First-principles data

DD-PBE0 gives self-trapped holes (a peroxide at charge +2) in amorphous Ga-Zn oxide (Ga:Zn = 1:1) (remark: a learned potential made the glass; not checked against measurements, and a related check on crystals missed) a σ[ε(+2/0)] across sites at the VBM of 0.24 eV and a standard deviation among valence-band-edge sites of the +2/0 charge-state transition level referenced to the valence band maximum of 0.21 eV.